Simulation summary

Task: estimate the r2SCAN shifted to the HSE06 gap result for Al4Lu2Sr6O15 (C2).
Answer: refractive index n along [010] at λ = 589 nm 1.79, n(589 nm) at 32° from c 1.80 and n (λ = 589 nm, E at 31° to a) 1.81

Task: estimate the r2SCAN+U shifted to the HSE06 gap result for GaCoNiO4 (P4122).
Answer: refractive index at 589 nm (E ⊥ c) 2.24 and refractive index for 589 nm light polarised parallel to the c-axis 2.25

Task: estimate the r2SCAN+U shifted to the HSE06 gap result for MoMgKF6 (Imma).
Answer: na(589 nm) 1.47, refractive index n along [010] at λ = 589 nm 1.46 and refractive index for 589 nm light polarised parallel to the c-axis 1.45

Task: estimate the r2SCAN+rVV10 shifted to the HSE06 gap result for K4AsH (C2/c).
Answer: n (λ = 589 nm, E at 13° to a) 2.26, refractive index n along [010] at λ = 589 nm 1.93 and n(589 nm) at 51° from c 2.36

Q: What does r2SCAN shifted to the HSE06 gap give for RuAlCa2O6 (P4/mmm)?
A: The refractive index at 589 nm (E ⊥ c) is 2.93 and the refractive index for 589 nm light polarised parallel to the c-axis is 3.06.

Task: estimate the r2SCAN shifted to the HSE06 gap result for orthorhombic ZnSnN2 (Pna21).
Answer: na(589 nm) 2.59, refractive index n along [010] at λ = 589 nm 2.57 and refractive index for 589 nm light polarised parallel to the c-axis 2.65

Task: estimate the r2SCAN+U+rVV10 shifted to the HSE06 gap result for NiCu3Br8 (C2/m).
Answer: index of refraction at 589 nm approximately perpendicular to the bc-plane 2.26, n(589 nm) at 5° from c 3.12 and index of refraction at 3° to the b-axis for a wavelength of 589 nm 3.92

Q: What does r2SCAN shifted to the HSE06 gap give for monoclinic YO2H?
A: The RI (λ = 589 nm, ⊥ ab plane) is 1.82, the refractive index n along [010] at λ = 589 nm is 1.87 and the na(589 nm) is 1.87.

Task: estimate the r2SCAN+rVV10 shifted to the HSE06 gap result for BaCd3Br8 (R-3m).
Answer: refractive index at 589 nm (E ⊥ c) 1.99 and refractive index for 589 nm light polarised parallel to the c-axis 1.96

Task: estimate the r2SCAN+U shifted to the HSE06 gap result for Rb3NiO3 (Cmcm).
Answer: na(589 nm) 2.03, refractive index n along [010] at λ = 589 nm 1.89 and refractive index for 589 nm light polarised parallel to the c-axis 1.63

Q: What does r2SCAN+rVV10 shifted to the HSE06 gap give for CdTlBr2F (P21/m)?
A: The n (λ = 589 nm, E at 18° to a) is 2.01, the n(589 nm) at 13° from c is 2.06 and the refractive index n along [010] at λ = 589 nm is 2.06.

Q: What does r2SCAN+U shifted to the HSE06 gap give for V2In3F9 (R-3c)?
A: The refractive index at 589 nm (E ⊥ c) is 1.81 and the refractive index for 589 nm light polarised parallel to the c-axis is 1.80.

Task: estimate the r2SCAN shifted to the HSE06 gap result for Ba2GeO4 (Pnma).
Answer: na(589 nm) 1.75, refractive index n along [010] at λ = 589 nm 1.76 and refractive index for 589 nm light polarised parallel to the c-axis 1.76
When Ba2GeO4 (Pnma) is measured, the refractive index is 1.87 (orthorhombic, at 589 nm, greatest principal value).

Q: What does r2SCAN+rVV10 shifted to the HSE06 gap give for Na2AgSbCl8 (P2/m)?
A: The refractive index n along [010] at λ = 589 nm is 1.79, the n (λ = 589 nm, E at 40° to a) is 1.84 and the n(589 nm) at 36° from c is 1.91.

Q: What does r2SCAN shifted to the HSE06 gap give for Os2K3RbO6 (P-3)?
A: The refractive index at 589 nm (E ⊥ c) is 1.80 and the refractive index for 589 nm light polarised parallel to the c-axis is 1.70.

Q: What does r2SCAN+U+rVV10 shifted to the HSE06 gap give for TiIn2F6 (C2/m)?
A: The refractive index n along [010] at λ = 589 nm is 2.00, the n(589 nm) at 47° from c is 2.09 and the n (λ = 589 nm, E at 26° to a) is 2.45.